amorphous InGaZnO4, O atom (of a hydroxyl; neighbours Ga at 1.91 Å (which has 5 O), In at 2.27 Å (6 O), In at 2.57 Å (6 O); H at 0.982 Å; 0.98 Å from the defect) at interstitial H (charge +1; as a hydroxyl; nearest metals Ga at 2.4 Å, In at 2.5 Å, In at 2.7 Å, In at 2.9 Å and In at 3.0 Å) by DFT-r2SCAN (remark: not checked against measurements; a learned potential made the glass; without the cell's charged background, about 0.2 eV higher per unit of positive charge; with the core hole its sign may differ) -> initial-state oxygen 1s core-electron binding energy minus its mean value in the film without defects 0.97 eV, initial-state O 1s core-level binding energy shift relative to the same atom in the defect-free structure 1.38 eV
clean C54-TiSi2(001), surface Si atom (bonded to 4 Ti and Si, and to Hf of the adsorbate; level with the adsorbate-free surface's top heavy atom; one of 2 alike) beside intact adsorbed Hf(NMe2)4, surface coverage 0.64 nm⁻² by r²SCAN on r²SCAN+rVV10 geometries (remark: the thin slab distorts; the surface is metastable, as it has a lower form) -> ground-state Bader charge of Si -0.75 e, net Bader charge of the core-ionized silicon atom, core-hole charge included -1.17 e
amorphous indium gallium zinc oxide with an atomic ratio of In:Ga:Zn = 2:1:2, O atom (bonded to 2 In, 1 Ga and 1 Zn; 3.82 Å from the defect) at an O vacancy holding one H (charge -1; as H on metal; the missing O was bonded to 3 In; nearest metals In at 2.1 Å, In at 2.1 Å, In at 2.2 Å, Ga at 3.3 Å and In at 3.3 Å) by LAK on r²SCAN geometries (remark: such values missed their lab check; a learned potential made the glass; metals trap two of the electrons, and in HSE06 such forms are almost never as stable as charge +1) -> ¹⁷O C_Q -2.44 MHz
amorphous Al2O3 (7.2 F nm⁻²), reaction Al* + F* + SiI4(g) → AlI* + SiFI3(g) at a top Al atom (originally bonded to 2 O and 2 F), 1.11 nm² supercell by rev-vdW-DF2//r²SCAN+rVV10 (remark: not checked against measurements; one patch of a glass that a learned potential made; the surface is metastable, as it has a lower form) -> reaction energy of ligand uptake -0.12 eV
amorphous In-Ga-Zn oxide (In:Ga:Zn = 3:2:1), O atom (bonded to 2 In and 1 Zn at 1.89 to 2.11 Å), defect-free, quenched sample 2 by DFT-r2SCAN (remark: such values missed their lab check; a learned potential made the glass) -> ¹⁷O C_Q 6.32 MHz, asymmetry parameter η of the electric field gradient tensor 0.60
monoclinic (P21/c) ZrO2 with Ge on 25% of the cation sites, stress-free, one quasi-random Zr24Ge8O64 cell by DFT-r2SCAN (remark: not checked against measurements; the monoclinic phase is strongly distorted) -> calculated band gap E_g (counting any defect levels) 3.89 eV
C2 on Mo(111) by RPBE//rev-vdW-DF2 (remark: the same calculation in rev-vdW-DF2 missed its lab check) -> energy of formation from CH4(g) and H2(g) 2.21 eV
SnO2 (P42/mnm) with Si on 3.12% of the Sn sites (8.6×10²⁰ cm⁻³), periodic array of neutral dopants, at the undoped r2SCAN lattice, no spin-orbit coupling by DFT-r2SCAN (remark: not checked against measurements) -> number of free carriers each dopant contributes to the host bands 0.00
homogeneous gas reaction IrH(CO)4 + CH3 → Ir(CO)4 + CH4 (abstraction route) by r²SCAN-D4//ωB97X-D3(BJ) (remark: the same calculation in ωB97M-V missed its lab check on transition metals' reaction enthalpies; strong spin-orbit coupling is left out) -> H(products) − H(reactants) at 298 K -126.9 kJ mol⁻¹
rocksalt MgO with 2 Mg replaced by Be in a supercell of 16 formula units, 1 SQS cell, (111) film, biax. strain +1%, sp. gr. P1, a_pc ≤ b_pc ≤ c_pc by r²SCAN+rVV10 (remark: not checked against measurements; includes local shifts around the defects) -> mean Mg polar displacement ⟨u_a⟩ 0.027 Å, average polar shift of Mg in the b direction 0.028 Å, mean polar off-centring of magnesium along the c axis 0.014 Å, polarization P from ionic displacements and formal charges 20.4 μC/cm2
3C-SiC (F-43m), vacancy of C next to a vacancy of Si, in its lowest form at each charge by DD-r²SCAN (remark: not checked against measurements) -> lowest eigenvalue of the elastic dipole tensor in charge state -1, with the Fermi level at the VBM (positive for lattice expansion) -7.0 eV, elastic dipole P_mid (intermediate eigenvalue, positive for outward expansion of the crystal), charge -1, E_F = VBM 0.9 eV, most positive principal value of the elastic dipole tensor for charge state -1, Fermi level pinned at the VBM (positive for an expansive defect) 1.8 eV
single gas-phase pair of neutral Si and Pb atoms, lowest electronic state found, relative to the separated-atom limit by scalar-relativistic Hartree-Fock (remark: not checked against measurements) -> V(r = 0.6 Å) 961.7 eV, V(r = 0.7 Å) 584.2 eV, V(r = 0.8 Å) 360.8 eV, V(r = 0.9 Å) 223.9 eV
the gas-phase dissociation TiHCl3⁻ → TiHCl2⁻ + Cl by ωB97M-V//ωB97X-D3(BJ) (remark: not checked against measurements; unsure, as CCSD(T) disagrees) -> 0 K dissociation energy 4.80 eV
NbCl5(NH3)(g) dissociating to NbCl5(g) and NH3(g) by ωB97M-V//ωB97X-D3(BJ) (remark: not checked against measurements) -> D_0 1.10 eV
aqueous cleavage of the Ga-O bond of Ga(OH)2(H2O)-OIn(OH)2(H2O) (a cluster model of an oxide of In, Ga, Zn or Sn, such as IGZO or ITO) by F⁻, 3 added explicit waters, c(etchant) = 1 mol/L, via initial addition of the new group to the metal by r²SCAN-D4/SMD//B3LYP-D4 (remark: this method missed its lab check; the metal has fewer neighbors than in many solids, so may react far more easily than its film; the metal may hold too few waters; ωB97M-V's barriers on metals are below measured ones; forms with a further bridge, which can be much lower, were left out) -> Gibbs energy of activation at 25 °C taken as the largest increase from the reactants or any preceding minimum 25.5 kJ mol⁻¹, base-10 logarithm of the per-bond Eyring rate in s⁻¹ at 25 °C and an etchant concentration of 1 mol L⁻¹ 8.3
SiO2 (amorphous, OH surface density 4.1/nm²), etch step (*O)2SiF2 + CH3F(g) → (*O)SiF3 + *OCH3 (CH3F breaking the Si-O back bond; once the site has reacted with 1 HF), cleavage of the 1.61 Å bond of the Si initially coordinated by F at 1.57 and 1.58 Å and O at 1.60 and 1.61 Å, cell area 1.45 nm² by r²SCAN+rVV10 (remark: one patch of a glass that a learned potential made; one site of one small amorphous model; the surface is metastable, as it has a lower form) -> calculated initial thin-slab band gap including surface states 6.33 eV, calculated E_gap (thin slab, incl. surface states, TS) 3.00 eV, calculated electronic gap of the thin slab model with surface-bound products, counting surface states 5.93 eV
gas-phase ligand exchange Pt(acac)2 + AlCl3 → Pt(acac)Cl + Al(acac)Cl2, acac: acetylacetonate by transition-state theory with Eckart tunneling on r²SCAN-D4//ωB97X-D3(BJ) (remark: not checked against measurements; the pair may be trapped as a complex) -> log10(k_∞/cm³ molecule⁻¹ s⁻¹) at 100 °C -18.4, log10(k_∞/cm³ molecule⁻¹ s⁻¹) at 200 °C -17.7, log10(k_∞/cm³ molecule⁻¹ s⁻¹) at 300 °C -17.2, log10(k_∞/cm³ molecule⁻¹ s⁻¹) at 400 °C -16.9
α-silicon nitride (P31c), Y on the Si site, 6c site, 4-fold coordinated by nitrogen, average site–N distance 1.74 Å by DFT-r2SCAN (remark: the spin is unsure) -> no. of unpaired e⁻ (charge +2) 1, no. of unpaired e⁻ (charge 0) 1, no. of unpaired e⁻ (charge -1) 0.0, local magnetic moment on the Y atom in charge state +2, within its PAW sphere 0.01 μB, local magnetic moment on the Y atom in charge state 0, within its PAW sphere 0.00 μB
CH3NH2* → CH2NH2* + H* on Rh(111) by r²SCAN+rVV10//rev-vdW-DF2 (remark: not checked against measurements; the slab's lower magnetic state isn't used) -> energy change of the surface reaction, each species adsorbed on its own -0.18 eV
the gas-phase reaction Ti(CH3)2Cp2 → Ti(CH2)Cp2 + CH4 by PBE0-D3(BJ) -> imaginary-mode wavenumber at the first-order saddle point, sign dropped 1236 cm-1, d_TS(C-H), breaking bond 1.578 Å, d_TS(Ti-C), breaking bond 2.416 Å, length of the forming C-H bond in the transition state 1.385 Å
amorphous In-Ga-Zn oxide (In:Ga:Zn = 3:1:2), O atom (bonded to 2 In and 1 Zn at 1.91 to 2.07 Å), defect-free, quenched sample 1 by r²SCAN with semicore states (remark: such values missed their lab check; a learned potential made the glass) -> ¹⁷O C_Q 4.44 MHz
ZnO (zinc oxide), Ge on the Zn site, [defect] = 1×10²⁰ cm⁻³, q = +2, ignoring scattering from mobile carriers by PBEsol (partly with r²SCAN force constants) + T-matrix and Boltzmann transport (remark: the same calculation in r2SCAN missed its lab check on dopants that give free carriers; the defect's scattering is probably a little low; the longest shear waves are probably too slow) -> mean phonon relaxation rate due to defect scattering at 0.5 THz 0.016 ns⁻¹, mean phonon relaxation rate due to defect scattering at 1 THz 0.27 ns⁻¹
Cu (copper), V_Cu migration, path: a nearest-neighbour hop by DFT-PBEsol (remark: this method missed its lab check) -> diffusion barrier at -1.5% volume change under isotropic (hydrostatic) strain 0.832 eV, diffusion barrier at +1.5% volume change under isotropic (hydrostatic) strain 0.782 eV, minimum hopping barrier among orientations at ε_biaxial = -2% in the (111) plane 0.842 eV, minimum hopping barrier among orientations at ε_biaxial = +2% in the (111) plane 0.744 eV, migration energy at -1% strain under uniaxial stress along [100], most favorable orientation 0.779 eV, migration energy at +1% strain under uniaxial stress along [100], most favorable orientation 0.747 eV
polar o-ZrO2 with 6.25% of the cations replaced by La and 1.56% of the O sites left vacant as compensation, (001) film, ε_xx = ε_yy = -3%, single SQS cell (Zr30La2O63) by r²SCAN+rVV10 -> volume per cation 33.25 Å³, average anion off-centring along the polar direction, relative to the fluorite sites 0.271 Å, σ_in-plane, mean (+ tensile, − compressive) -12.8 GPa
Si3Ge (space group P-4m2) in which Te replaces 2.08% of the Si atoms (7.5×10²⁰ cm⁻³), ordered alloy, periodic array of neutral dopants, site beside 2 Si and 2 Ge, at the undoped r2SCAN lattice, site symmetry mm2 by DFT-r2SCAN (remark: not checked against measurements; another form is close in energy, and other methods may prefer it) -> mean NN distance d_NN of Te 2.686 Å, shortest nearest-neighbour bond length at the tellurium atom 2.651 Å, longest first-neighbour distance around the tellurium atom 2.720 Å, Te displacement from the substitutional site 0.00 Å, ⟨d_NN⟩ of the replaced atom in the pure host 2.379 Å
sulfur ad-atom on a free-standing GaS sheet one layer thick by r²SCAN+rVV10 + spin-orbit coupling (remark: the same atoms are lower as another defect; such values missed their lab check) -> (0/+) charge transition level above the VBM -0.11 eV, (0/+) charge transition level below the CBM 2.91 eV, (+1/0) charge transition level relative to the vacuum level -6.60 eV, (-/0) charge transition level above the VBM 3.00 eV, (-/0) charge transition level below the CBM -0.20 eV, (0/-1) charge transition level relative to the vacuum level -3.49 eV
amorphous In-Ga-Zn oxide (In:Ga:Zn = 5:1:6), O atom (bonded to 2 In and 2 Zn at 1.99 to 2.22 Å), defect-free, quenched sample 4 by HSE06 on r²SCAN geometries (remark: such values missed their lab check; a learned potential made the glass) -> ¹⁷O C_Q 1.48 MHz
amorphous Ga2O3, O atom (bonded to 3 Ga; 2.99 Å from the defect) at interstitial H (charge +1; as a hydroxyl; nearest metals Ga at 2.4 Å, Ga at 2.5 Å, Ga at 2.7 Å, Ga at 3.1 Å and Ga at 3.3 Å) by DFT-r2SCAN (remark: not checked against measurements; a learned potential made the glass; includes a lasting rearrangement of the glass; without the cell's charged background, about 0.2 eV higher per unit of positive charge; with the core hole its sign may differ) -> initial-state oxygen 1s core-electron binding energy minus its mean value in the film without defects 0.10 eV, initial-state O 1s core-level binding energy shift relative to the same atom in the defect-free structure -0.01 eV
Al2O3 layer on the (0001) surface of GaN, O vacancy (charge +2; 4.8 Å into the amorphous Al2O3 from the interface at the Ga face (0001) of GaN; nearest its centre are Al at 2.0 Å, O at 2.5 Å and O at 2.6 Å) in a stack by PBEsol on HSE06 geometries (remark: atoms' shifts narrowly missed their lab check; one small model of the interface; the glass has partly ordered; includes a wider rearrangement of the stack) -> defect-induced ΔE_B(O 1s) (initial state, one atom 2.9 Å from the defect center, lower of 2 distinct values there) -0.57 eV, defect-induced initial-state O 1s binding-energy shift for one atom 2.9 Å from the defect center (higher-valued of 2 site types at that distance) 1.05 eV, initial-state O 1s binding energy shift due to the defect, for a single atom 3.0 Å from the defect centre 0.60 eV, initial-state O 1s binding energy shift due to the defect, for a single atom 3.1 Å from the defect centre 0.44 eV, initial-state O 1s binding energy shift due to the defect, for a single atom 3.2 Å from the defect centre 0.26 eV, defect-induced ΔE_B(Al 2p) (initial state, one atom 3.4 Å from the defect center, lower of 2 distinct values there) 0.29 eV
Sc adsorbed on free-standing single-layer 2H-WSe2 by DFT-HSE06 (remark: the same atoms are lower as another defect; not checked against measurements) -> binding energy of the free neutral atom to the sheet (positive if bound) 0.76 eV
additional C atom in a-W2N, highest transition state along the easiest infinite diffusion path in a single cell, W neighbor distances 1.92/1.99/2.01 Å, no ZPVE by RPBE on rescaled r²SCAN geometries (remark: not checked against measurements; the glass itself settled at a site, which makes this unsure; for H in metallic glasses such barriers are mostly above the measured ones; a learned potential made the glass) -> E_a,diff 2.40 eV
bare (100) face of Si with tilted dimers in p(2×2) periodicity, one impact of a neutral 50 eV Ar atom, incident at 55° from the normal, on a line that passes 0.80 Å from Si at the top and 1.31 Å from Si 1.4 Å below the top, slab at 0 K, at the moment of the greatest force on the projectile by DFT-r2SCAN (remark: not checked against measurements; one trajectory, not a mean) -> potential energy change ΔE_pot from the resting slab and far-off projectile 13.02 eV